Task: estimate the HSE06 ΔSCF on r2SCAN+rVV10 geometries result for a surface Ge atom (bonded to 3 Ge, and to Si of the adsorbate; 0.5 Å below the adsorbate-free surface's top heavy atom) beside reacted SiHCl3 (split into Cl2HSi (on Ge) and Cl (on Ge)) on bare Ge(100), with buckled dimers (p(2×2)) (coverage 0.78 per nm²) (remark: its lab check passed, but had no case like this; a 3p hole stands in for the 3d one; other products may be lower).
Answer: Ge 3d5/2 core-electron binding energy (CEBE) from the adsorbate-free substrate's vacuum level on a scale anchored to one measured line 33.96 eV and Ge 3d5/2 binding energy shift relative to the substrate peak 0.14 eV

Q: What does HSE06 ΔSCF on r2SCAN+rVV10 geometries give for a surface Ge atom (bonded to H and 2 Ge; 0.3 Å above the adsorbate-free surface's top heavy atom) beside intact adsorbed 1,3-dimethylimidazol-2-ylidene on H-terminated Si0.5Ge0.5(100)-(2×1) (one H per dimer atom) (surface coverage 0.82 nm⁻²) (remark: one random arrangement of the alloy; a 3p hole stands in for the 3d one; at best metastable, as a reacted form is lower; a bond of the surface opens)?
A: The Ge 3d5/2 core-electron binding energy (CEBE) from the adsorbate-free substrate's vacuum level on a scale anchored to one measured line is 32.89 eV and the Ge 3d5/2 binding energy shift relative to the substrate peak is -0.79 eV.